Calculated properties

crystal; symmetry; system; theory; result
tetragonal AlGa₂Ir₃; P4/mmm, tetragonal; -; DFT-r2SCAN; "DOS within ~0.2 eV of EF 0.340 states/eV per atom; polycrystalline shear modulus in the Voigt-Reuss-Hill approximation 75.38 GPa; Hill Young's modulus EH 205.2 GPa; single-crystal elastic constant C11 328.9 GPa; single-crystal elastic constant C12 201.8 GPa; single-crystal elastic constant C13 209.8 GPa"
trigonal Ga₂AgAu₂Sc; P3̄m1, trigonal; using the YAu₂AgGa₂ cell parameters; AM05; DOS within ~0.2 eV of EF 0.497 states/eV per atom
tetragonal PdPtCo₂; P4/mmm, tetragonal; -; DFT-r2SCAN; "DOS within ~0.2 eV of EF 0.753 states/eV per atom; average Fermi velocity 3.972 10⁵ m/s; spin polarisation near the Fermi level -62.17 %; maximum atom-resolved spin moment 2.215 μ_B"
orthorhombic CdPt₂Sr₂; Immm, orthorhombic; -; DFT-r2SCAN; "DOS within ~0.2 eV of EF 0.418 states/eV per atom; polarization-averaged intraband plasma energy 4.664 eV; bulk resistivity × MFP, directional mean 16.15 10⁻¹⁶ Ω m²"